Calculations on a Ga atom (bonded to 5 O; 3.05 Å from the defect) at interstitial H (charge -1; as H on metal; nearest metals Zn at 1.6 Å, Ga at 1.9 Å, Ga at 2.9 Å, Ga at 2.9 Å and Ga at 3.0 Å) in amorphous Ga-Zn oxide (Ga:Zn = 2:1) with r2SCAN meta-GGA (remark: not checked against measurements; a learned potential made the glass; usually not the lowest form at this charge; without the cell's charged background, about 0.2 eV higher per unit of positive charge; with the core hole its sign may differ) yield an initial-state gallium 1s core-electron binding energy minus its mean value in the film without defects of 0.12 eV and an initial-state contribution to the Ga 1s binding energy shift, referenced to the same atom with no defect present of -0.18 eV.
With r2SCAN meta-GGA, we obtain for a Ga atom (bonded to 4 O; to 5 O without the defect; 2.50 Å from the defect) at an O vacancy holding two H (charge +2; as one H on metal and a hydroxyl; the missing O was bonded to 2 In, 1 Ga and 1 Zn; nearest metals Zn at 2.0 Å, In at 2.2 Å, In at 2.3 Å, Ga at 2.5 Å and In at 3.4 Å) in amorphous In-Ga-Zn-O (In:Ga:Zn = 1:2:1) (remark: not checked against measurements; a learned potential made the glass; without the cell's charged background, about 0.2 eV higher per unit of positive charge; with the core hole its sign may differ) an initial-state gallium 1s core-electron binding energy minus its mean value in the film without defects of 0.00 eV and an initial-state contribution to the Ga 1s binding energy shift, referenced to the same atom with no defect present of 0.18 eV.
With r2SCAN meta-GGA, we obtain for a Ga atom (bonded to 5 O; 3.46 Å from the defect) at an O vacancy (charge +2; the missing O was bonded to 3 Ga; nearest metals Ga at 1.4 Å, Ga at 2.2 Å, Ga at 2.4 Å, Ga at 3.4 Å and Ga at 3.5 Å) in amorphous indium gallium oxide with an atomic In:Ga ratio of 1:5 (remark: not checked against measurements; a learned potential made the glass; the structure isn't a minimum in HSE06; includes a lasting rearrangement of the glass; without the cell's charged background, about 0.2 eV higher per unit of positive charge; with the core hole its sign may differ) an initial-state gallium 1s core-electron binding energy minus its mean value in the film without defects of -0.14 eV and an initial-state contribution to the Ga 1s binding energy shift, referenced to the same atom with no defect present of -0.11 eV.
With r2SCAN meta-GGA, we obtain for a Ga atom (with a share of the trapped electrons; neighbours O at 1.82, 1.87 and 1.99 Å; nearest metal Zn at 2.62 Å; 1.5 Å from the defect) at an O vacancy with one H 2.2 Å away (charge -1; as H on metal; the missing O was bonded to 1 Ga and 3 Zn; the metals nearest to the vacant site are Ga at 1.5 Å, Zn at 1.7 Å, Zn at 1.8 Å, Zn at 2.0 Å and Ga at 3.3 Å) in amorphous gallium zinc oxide with an atomic Ga:Zn ratio of 1:1 (remark: not checked against measurements; a learned potential made the glass; metals trap two of the electrons; without the cell's charged background, about 0.2 eV higher per unit of positive charge; with the core hole its sign may differ) an initial-state gallium 1s core-electron binding energy minus its mean value in the film without defects of 0.01 eV and an initial-state contribution to the Ga 1s binding energy shift, referenced to the same atom with no defect present of 0.22 eV.
Calculations on a Ga atom (bonded to 4 O; 3.77 Å from the defect) at interstitial H (charge -1; as a hydroxyl; nearest metals Ga at 2.4 Å, Ga at 2.4 Å, Ga at 2.5 Å, Ga at 3.0 Å and Ga at 3.2 Å) in non-crystalline Ga2O3 with r2SCAN meta-GGA (remark: not checked against measurements; a learned potential made the glass; metals trap two of the electrons; without the cell's charged background, about 0.2 eV higher per unit of positive charge; with the core hole its sign may differ) yield an initial-state gallium 1s core-electron binding energy minus its mean value in the film without defects of -0.07 eV and an initial-state contribution to the Ga 1s binding energy shift, referenced to the same atom with no defect present of -0.06 eV.
Calculations on a Ga atom (bonded to 4 O; 3.75 Å from the defect) at an O vacancy holding two H (charge 0; as two H on metals; the missing O was bonded to 3 Ga; nearest metals Ga at 1.8 Å, Ga at 2.1 Å, Ga at 2.2 Å, Ga at 3.1 Å and Zn at 3.4 Å) in amorphous Ga-Zn oxide (Ga:Zn = 5:1) with r2SCAN meta-GGA (remark: not checked against measurements; a learned potential made the glass; with the core hole its sign may differ) yield an initial-state gallium 1s core-electron binding energy minus its mean value in the film without defects of 0.03 eV and an initial-state contribution to the Ga 1s binding energy shift, referenced to the same atom with no defect present of 0.04 eV.
Calculations on a Ga atom (bonded to 4 O; 3.36 Å from the defect) at an O vacancy (charge +2; the missing O was bonded to 3 In; nearest metals In at 2.0 Å, In at 2.3 Å, In at 2.4 Å, Ga at 3.1 Å and Ga at 3.4 Å) in amorphous In-Ga-Zn-O (In:Ga:Zn = 3:2:1) with r2SCAN meta-GGA (remark: not checked against measurements; a learned potential made the glass; without the cell's charged background, about 0.2 eV higher per unit of positive charge; with the core hole its sign may differ) yield an initial-state gallium 1s core-electron binding energy minus its mean value in the film without defects of -0.04 eV and an initial-state contribution to the Ga 1s binding energy shift, referenced to the same atom with no defect present of 0.23 eV.
Calculations on a Ga atom (bonded to 4 O; 3.46 Å from the defect) at an O vacancy holding two H (charge +2; as one H on metal and a hydroxyl; the missing O was bonded to 3 Ga; nearest metals Ga at 1.8 Å, Ga at 2.3 Å, Ga at 2.7 Å, Ga at 3.0 Å and Ga at 3.0 Å) in amorphous indium gallium oxide with an atomic In:Ga ratio of 1:2 with r2SCAN meta-GGA (remark: not checked against measurements; a learned potential made the glass; without the cell's charged background, about 0.2 eV higher per unit of positive charge; with the core hole its sign may differ) yield an initial-state gallium 1s core-electron binding energy minus its mean value in the film without defects of -0.04 eV and an initial-state contribution to the Ga 1s binding energy shift, referenced to the same atom with no defect present of -0.02 eV.
Calculations on a Ga atom (bonded to 5 O; 2.44 Å from the defect) at an O vacancy holding one H (charge +1; as H on metal; the missing O was bonded to 2 Ga; nearest metals Ga at 1.8 Å, Ga at 2.4 Å, Zn at 2.7 Å, Ga at 2.9 Å and Zn at 3.0 Å) in amorphous In-Ga-Zn oxide (In:Ga:Zn = 1:4:1) with r2SCAN meta-GGA (remark: not checked against measurements; a learned potential made the glass; without the cell's charged background, about 0.2 eV higher per unit of positive charge; with the core hole its sign may differ) yield an initial-state gallium 1s core-electron binding energy minus its mean value in the film without defects of 0.44 eV and an initial-state contribution to the Ga 1s binding energy shift, referenced to the same atom with no defect present of 0.48 eV.
With r2SCAN meta-GGA, we obtain for a Ga atom (neighbours O at 1.84, 1.87, 1.89 and 2.09 Å; H at 1.77 Å; nearest metal Zn at 2.93 Å; 1.77 Å from the defect) at interstitial H (charge -1; as H on metal; nearest metals Ga at 1.8 Å, In at 1.9 Å, Ga at 3.1 Å, Ga at 3.3 Å and Ga at 3.3 Å) in amorphous In-Ga-Zn oxide (In:Ga:Zn = 1:3:2) (remark: not checked against measurements; a learned potential made the glass; usually not the lowest form at this charge; includes a lasting rearrangement of the glass; without the cell's charged background, about 0.2 eV higher per unit of positive charge; with the core hole its sign may differ) an initial-state gallium 1s core-electron binding energy minus its mean value in the film without defects of 0.20 eV and an initial-state contribution to the Ga 1s binding energy shift, referenced to the same atom with no defect present of -0.06 eV.
Calculations on a Ga atom (bonded to 5 O; 3.90 Å from the defect) at interstitial H (charge -1; as H on metal; nearest metals Ga at 1.9 Å, Ga at 2.0 Å, In at 2.0 Å, Zn at 2.6 Å and In at 3.3 Å) in amorphous In-Ga-Zn-O (In:Ga:Zn = 2:3:1) with r2SCAN meta-GGA (remark: not checked against measurements; a learned potential made the glass; usually not the lowest form at this charge; without the cell's charged background, about 0.2 eV higher per unit of positive charge; with the core hole its sign may differ) yield an initial-state gallium 1s core-electron binding energy minus its mean value in the film without defects of -0.03 eV and an initial-state contribution to the Ga 1s binding energy shift, referenced to the same atom with no defect present of -0.15 eV.
Calculations on a Ga atom (bonded to 4 O; 3.58 Å from the defect) at interstitial H (charge +1; as a hydroxyl; nearest metals Ga at 2.5 Å, In at 2.6 Å, Ga at 2.6 Å, Ga at 2.7 Å and In at 2.8 Å) in amorphous In-Ga oxide (In:Ga = 1:1) with r2SCAN meta-GGA (remark: not checked against measurements; a learned potential made the glass; includes a lasting rearrangement of the glass; without the cell's charged background, about 0.2 eV higher per unit of positive charge; with the core hole its sign may differ) yield an initial-state gallium 1s core-electron binding energy minus its mean value in the film without defects of -0.19 eV and an initial-state contribution to the Ga 1s binding energy shift, referenced to the same atom with no defect present of 0.03 eV.